compound & space group & case & method & remark & result \\
\hline
a-In$_2$O$_3$ & - & O atom (bonded to 4 In; 3.68 Å from the defect) at interstitial H (charge +1; as a hydroxyl; nearest metals In at 2.4 Å, In at 2.6 Å, In at 2.7 Å, In at 2.9 Å and In at 3.0 Å) & r²SCAN & such values missed their lab check; a learned potential made the glass & quadrupole coupling C_Q of ¹⁷O -3.40 MHz; field-gradient asymmetry η 0.77 \\
reaction Ir(C2H4)2(Cp)* → Ir(C2H4)(Cp)* + C2H4* on Ir(211) precovered with 4.4 CO per nm² & - & A = 1.82 nm² & r2SCAN+rVV10//rev-vdW-DF2 & the same calculation in rev-vdW-DF2 missed its lab check on clean surfaces' barriers; an adsorbate's ring lies on the surface, and has nearly left its metal; the barrier may be far too high, as the path may not begin at the reactant's lowest pose & activation barrier from the adsorbed reactant 0.98 eV; reverse activation barrier from the separately adsorbed products 2.19 eV \\
Al$_2$O$_3$ (amorphous, bare surface) & - & surface Al atom (bonded to 5 O; 2.5 Å below the adsorbate-free surface's top heavy atom) beside reacted InMe3 (split into C2H6In (on O) and CH3 (on Al)), at a coverage of 0.90/nm² & r2SCAN+rVV10 & one small patch, and a learned potential made the glass; other products may be lower & shortest bond length Al-O 1.77 Å; longest bond length Al-O 2.16 Å \\
wurtzite GaN & P63mc & Cd on Ga's site next to Si on Ga's site, charge 0, atom: N with 1 Si at 1.73 Å, 2 Ga at 1.95 to 1.96 Å and 1 Cd at 2.23 Å, 1.7 Å from the defect & r2SCAN ΔSCF & such values missed their lab check & core-level N 1s binding-energy shift (relative to the perfect crystal) -0.08 eV; initial-state part of the N 1s shift (relative to the perfect crystal) -0.20 eV; final-state (screening) part of the N 1s shift (relative to the perfect crystal) 0.12 eV \\
a shorted capacitor of polar (Pca21) HfO2 (001) between Mo(110) electrodes & - & 8 cation planes thick, bcc Mo strained to fit the film, abrupt single-domain model, polarization counted from cubic fluorite, with 1/2 O removed for each outermost cation at its top interface, polarized away from the top interface & TASK on r2SCAN+rVV10 geometries & not checked against measurements & shift of the top interface's electron barrier from the stoichiometric interface's -0.25 eV \\
amorphous In-Zn-O with In:Zn = 1:2 & - & Zn atom (neighbours O at 1.95, 1.98 and 2.04 Å; H at 1.67 Å; nearest metal Zn at 2.71 Å; 1.67 Å from the defect) at an O vacancy holding one H (charge -1; as H on metal; the missing O was bonded to 4 Zn; nearest metals Zn at 1.6 Å, Zn at 1.6 Å, Zn at 1.8 Å, Zn at 2.1 Å and Zn at 3.3 Å) & HSE06 on r2SCAN geometries & such values missed their lab check; a learned potential made the glass; it may ionize in a larger cell; metals trap two of the electrons, and in HSE06 such forms are almost never as stable as charge +1 & quadrupole coupling C_Q of ⁶⁷Zn 22.0 MHz; field-gradient asymmetry η 0.75 \\
polar orthorhombic (Pca21) Hf$_{0.75}$Zr$_{0.25}$O$_2$ with Ge on 3.12% of the cation sites & - & zero external stress, random alloy modelled by one Hf$_{23}$Zr$_8$GeO$_{64}$ SQS & r2SCAN+rVV10 & - & effective coordination number of O 3.3; mean bond length of O 2.122 Å \\
gaseous tBuNH2 & - & name: tert-butylamine & G0W0@ωB97X-D3(BJ)//ωB97X-D3(BJ) & - & binding energy of occupied level 1 (counted from the highest, with levels of like energy grouped) 9.5 eV; binding energy of occupied level 2 (counted from the highest, with levels of like energy grouped) 11.8 eV; binding energy of occupied level 3 (counted from the highest, with levels of like energy grouped) 12.1 eV; binding energy of occupied level 4 (counted from the highest, with levels of like energy grouped) 12.9 eV; binding energy of occupied level 5 (counted from the highest, with levels of like energy grouped) 13.2 eV; binding energy of occupied level 6 (counted from the highest, with levels of like energy grouped) 13.6 eV \\
α-cristobalite SiO2(101) with 4.9 single silanols per nm² & - & band of the symmetric C-H stretch of CH2 bonded to two C (one mode per cell) at the reacting site after the step Ru(chd)(CO)3 → Ru(chd)(CO)2* + CO (chd = 1,3-cyclohexadiene), 1.6 nm² cell & r2SCAN+rVV10 & such values missed their lab check in r2SCAN+rVV10; the product may have lower forms & harmonic wavenumber 3000 cm-1; anharmonic wavenumber (Morse estimate) 2865 cm-1; harmonic wavenumber with D in place of H 2187 cm-1 \\
amorphous In-Zn-O with In:Zn = 1:3 & - & O atom (bonded to 4 Zn; 3.21 Å from the defect) at an O vacancy (charge 0; the missing O was bonded to 2 In and 2 Zn; nearest metals Zn at 1.8 Å, In at 2.2 Å, In at 2.2 Å, Zn at 2.4 Å and Zn at 3.1 Å) & HSE06 on r2SCAN geometries & such values missed their lab check; a learned potential made the glass; it may ionize in a larger cell & quadrupole coupling C_Q of ¹⁷O 2.38 MHz \\
amorphous Ga-Zn-O with Ga:Zn = 1:2 & - & Zn atom (neighbours O at 1.94, 1.98 and 2.02 Å; H at 1.60 Å; nearest metal Zn at 2.65 Å; 1.6 Å from the defect) at an O vacancy holding one H (charge -1; as H on metal; the missing O was bonded to 1 Ga and 2 Zn; nearest metals Zn at 1.3 Å, Zn at 2.0 Å, Ga at 2.7 Å, Ga at 3.2 Å and Ga at 3.4 Å) & LAK ΔSCF on r2SCAN geometries & not checked against measurements; a learned potential made the glass; metals trap two of the electrons, and in HSE06 such forms are almost never as stable as charge +1; without the cell's charged background, about 0.2 eV higher per unit of positive charge & core-level Zn 2p binding-energy shift (relative to its element's mean in the defect-free film) 0.08 eV \\
SiO$_2$-covered Si(001) & - & added O atom (bonded to 1 H at 0.96 Å and 1 Si at 1.62 Å with an angle of 118°; 2.7 Å into the amorphous SiO2 from the interface) at a Si dangling bond (backed by three O) with added OH (charge 0; 2.6 Å into the amorphous SiO2 from the interface) in a stack & HSE06 & one small model of the interface & intrinsic-atomic-orbital (IAO) charge of O (ground state) -0.85 e \\
amorphous phase of In-Ga-Zn-O with 4:2:3 cation stoichiometry & - & Zn atom (neighbours O at 1.94, 1.94 and 2.06 Å; H at 1.58 Å; nearest metal Zn at 2.87 Å; 1.58 Å from the defect) at interstitial H (charge -1; as H on metal; nearest metals Zn at 1.6 Å, In at 2.0 Å, Zn at 2.7 Å, Zn at 2.8 Å and Zn at 3.1 Å) & LAK ΔSCF on r2SCAN geometries & not checked against measurements; a learned potential made the glass; usually not the lowest form at this charge; includes a lasting rearrangement of the glass; without the cell's charged background, about 0.2 eV higher per unit of positive charge & core-level Zn 2p binding-energy shift (relative to its element's mean in the defect-free film) 0.07 eV \\
Si-N cleavage reaction in silicon nitride wet etching by aqueous H$_2$PO$_4$⁻ (model cluster Si(NHSiH$_3$)$_2$(NH$_2$)-NH$_2$) & - & 3 extra explicit H2O, [etchant] = 1 M, associative pathway & ωB97M-V/C-PCM//B3LYP-D4 & this method missed its lab check & Gibbs energy of the reactant complex relative to the separated reactants (25 °C) 38.4 kJ/mol; Gibbs energy of the first transition state relative to the separated reactants (Si-O forms, 25 °C) 53.8 kJ/mol; Gibbs energy of the first intermediate relative to the separated reactants (adduct, 25 °C) -12.6 kJ/mol; Gibbs energy of the second intermediate relative to the separated reactants (adduct, 25 °C) -12.8 kJ/mol; Gibbs energy of the second transition state relative to the separated reactants (H transfer, 25 °C) -1.8 kJ/mol; Gibbs energy of the third intermediate relative to the separated reactants (adduct, 25 °C) -4.7 kJ/mol \\
WF$_6$ on hydroxylated SrO-terminated tetragonal SrTiO$_3$(001) with 3.3 μ2-OH (Sr–OH–Sr) and 3.3 lattice OH per nm² & - & coverage 0.83 × 10¹⁴ cm⁻², molecular state & r2SCAN+rVV10 & the real surface's reconstruction is left out; the surface is metastable, as it has a lower form; a bond of the surface opens & net Bader charge on the adsorbate -0.70 e; vacuum level shift on adsorption 1.21 eV \\
Zr substituting for one Co atom at a depth of 0.1 Å in Co/Si-terminated CoSi(100) & - & - & rev-vdW-DF2 & this method missed its lab check on pure metals; the clean slab may be magnetic & substitution energy (Zr taken from solid Zr, Co returned to ferromagnetic solid Co) 0.25 eV \\
B-doped Σ5 (210)[001] symmetric tilt grain boundary in bcc W & - & with 1.11 solute atoms per square nanometre & PBEsol & the same calculation in r2SCAN missed its lab check & segregation energy from its most stable site in bulk W (negative if bound) (most stable site) -4.16 eV \\
amorphous phase of In-Ga-Zn-O with 3:1:1 cation stoichiometry & - & Zn atom (neighbours O at 1.94, 1.99 and 2.00 Å; H at 1.74 Å; nearest metal In at 2.85 Å; 1.74 Å from the defect) at an O vacancy holding one H (charge 0; as H on metal; the missing O was bonded to 2 In and 1 Zn; nearest metals In at 1.9 Å, Zn at 2.0 Å, In at 2.5 Å, Ga at 3.3 Å and In at 3.5 Å) & LAK on r2SCAN geometries & not checked against measurements; a learned potential made the glass; it may ionize in a larger cell; the isotropic part lacks core polarization; this form is never the stable one in HSE06 & isotropic ⁶⁷Zn hyperfine coupling -13.1 MHz; principal ⁶⁷Zn hyperfine value (smallest in size) -7.8 MHz; principal ⁶⁷Zn hyperfine value (middle in size) -13.8 MHz; principal ⁶⁷Zn hyperfine value (largest in size) -17.8 MHz \\
ordered Mg$_{0.75}$Cd$_{0.25}$Te & P$\bar{4}$3m, No. 215 & arsenic at an interstitial site, atomically ordered alloy & DD-RSH-CAM & a lower state may be missing; the guest may have taken a host atom's site; a further charge may be stable; this method missed its lab check & highest stable charge 3 e \\
amorphous Ga-Zn oxide (Ga:Zn = 5:1) & - & O atom (bonded to 3 Ga; 2.57 Å from the defect) at interstitial H (charge -1; as H on metal; nearest metals Ga at 1.5 Å, Ga at 2.5 Å, Ga at 2.8 Å, Ga at 2.9 Å and Ga at 2.9 Å) & r²SCAN & such values missed their lab check; a learned potential made the glass; usually not the lowest form at this charge; includes a lasting rearrangement of the glass & quadrupole coupling C_Q of ¹⁷O 5.93 MHz; field-gradient asymmetry η 0.23 \\
B penetration TS at Ti$_5$Si$_3$(0001) (Si/Ti-terminated) & - & B at 2.1 at./nm², between its strongest binding sites 0 to 2.15 Å and 2.15 to 4.3 Å under the surface & rev-vdW-DF2 & - & largest displacement of a host atom 0.25 Å; strain energy of the host lattice 0.65 eV \\
CoSi$_2$(111)/bcc Ta(110) coincidence interface with Si-terminated CoSi$_2$, Cl on a Si site & - & solute on the most compressed Si site, 1 solute per 1.22 nm², 5:8 surface-cell match, 24.7° rotation, Ta strained 0.5% and -1.5% & r²SCAN & not checked against measurements; an idealized interface, with no sites tried inside the Ta & segregation energy from a substitutional site in bulk CoSi2 (negative if bound) 0.34 eV \\
gaseous AlCl(OiPr) & - & name: chloro(isopropoxo)aluminium & binary-encounter-Bethe (BEB) theory on G0W0 levels//ωB97X-D3(BJ) & not checked against measurements & electron energy at the peak of the ionization cross section 71 eV \\
(100) Ti$_2$N surface & P4$_2$/mnm, No. 136 & anti-rutile-type structure, 19.7 Å slab, with a stepped cut in a cell of 3.02 × 9.87 Å, on one of the slab's two faces, for the Ti atom 1.67 Å below the outermost atom & r²SCAN & r2SCAN probably overstates the clean faces' magnetism & Bader charge 0.77 e; shortest Ti-N distance 1.98 Å; atomic magnetic moment 0.32 μB \\
the reaction MoF5* → MoF4* + F* on Mo(110) precovered with 14.3 Al per nm² & - & 1.12 nm² cell & harmonic transition-state theory on rev-vdW-DF2 & this method missed its lab check on clean surfaces' barriers; an adsorbed state may be short-lived; it may split as it lands; may be too fast, as any rise to the separated fragments isn't counted & log10 of the forward rate constant in s⁻¹ (200 °C) 12.5; log10 of the forward rate constant in s⁻¹ (300 °C) 12.5; log10 of the forward rate constant in s⁻¹ (400 °C) 12.5 \\
interstitial F at the coincidence interface of tetragonal MoSi2(110) with N-terminated wurtzite AlN(000-1) & - & solute coverage 1 atom per 0.71 nm², 4:9 coincidence cell, 0.1° rotation, AlN strained -2.8% and -3.1% & r²SCAN & this method missed its lab check; an idealized interface, with no sites tried inside the AlN; a lower, rearranged form isn't counted; a lower, rearranged form on a fracture surface isn't counted; the conductor would break within itself first; the fracture surfaces are metastable & Rice-Wang change in the work of separation per solute atom (negative if embrittling) (solute on the MoSi2 fracture surface) -0.99 eV; change in the work of separation per area (solute on the MoSi2 fracture surface) -0.22 J/m² \\
Al$_2$Cu & I4/mcm, No. 140 & unsupported (110) film with a thickness of 0.57 nm, made, ordered chlorine adsorption at 4.9 atoms/nm² on the upper face of a slab of 5 atomic planes, each side ending in Al initially 1.35 Å from the Al plane beneath, conduction along [1$\bar{1}$$\bar{1}$] at 300 K & RPBE on rescaled r2SCAN geometries & not checked against measurements & ballistic conductance per width (Fermi level shifted by +0.2 eV) 4.71 G₀/nm \\
Si(100)-(2×1), with one H on each dimer atom, then modified (H replaced by I: 1.7 per nm²) & - & recoil ejection of SiI from the surface, kick along the outward normal to the group SiI as a whole, which has 3 Si-Si bonds to the surface and whose Si lies 2.28 Å below the highest atom, 1.18 nm² cell at 0 K, one trajectory after a recoil of 31.24 eV & r2SCAN molecular dynamics & - & gain in potential energy (at 8.52 fs) 0.93 eV; gain in potential energy (at 17.23 fs) 2.67 eV; gain in potential energy (at 26.05 fs) 4.27 eV; gain in potential energy (at 34.98 fs) 5.44 eV; gain in potential energy (at 44.05 fs) 6.32 eV; gain in potential energy (at 53.26 fs) 7.07 eV \\
F loss from AlF$_3$* to give AlF$_2$* and F* on the Al-terminated (110) facet of Al$_3$Ta already carrying 8.6 C adatoms per nm² & - & A = 1.4 nm² & rev-vdW-DF2 & this method missed its lab check on clean surfaces' barriers; the layer has a lower arrangement that the search missed; the surface itself rearranges; counts from the reactant's rearranged layer; the top may be too high, as its layer is in a higher form than the reactant's; may include a further rebuilding of the surface; any barrier to entering the layer is left out & energy of the transition state relative to the gas-phase reactant -2.42 eV \\
Cl/Si$_{0.5}$Ge$_{0.5}$(100)-(2×1) at a coverage of 1 Cl per dimer atom & - & one impact of a neutral 50 eV Ar atom, at normal incidence, aiming point 0.1 Å from the highest-lying atom (Cl), impact line 0.10 Å from Cl 2.0 Å higher than the top and 0.75 Å from Ge at the top, slab temperature 0 K & r2SCAN molecular dynamics & the slab is thin for this impact; one trajectory, not a mean & greatest depth of the Ar (below the host's highest atom, negative above it) -2.94 Å \\
amorphous Ga-Zn-O with Ga:Zn = 1:1 & - & H atom (of a hydroxyl; nearest O at 0.984 and 1.81 Å; its O has Zn at 1.89 Å (which has 2 O), Zn at 1.97 Å (4 O)) at interstitial H (charge -1; as a hydroxyl; nearest metals Zn at 2.3 Å, Zn at 2.4 Å, Ga at 2.6 Å, Zn at 2.9 Å and Ga at 2.9 Å) & LAK on r2SCAN geometries & such values missed their lab check, which had only other elements; a learned potential made the glass; metals trap two of the electrons; includes a lasting rearrangement of the glass & quadrupole coupling C_Q of ²H 0.237 MHz; field-gradient asymmetry η 0.03 \\
diffusion of the interstitial Cu along the Σ11 (113)[1-10] symmetric tilt grain boundary in rock-salt TiN & - & - & RPBE & not checked against measurements & migration barrier (along [1-10]) 0.66 eV \\